ordered Hf₀.₅Zr₀.₅As₀.₅P₀.₅ in P-6m2 by DFT-PBEsol -> calculated bandgap 0.0 eV